Li4CuNCl2 (Immm, #71) was studied in HISS, where its calculated direct band gap equals 2.802 eV.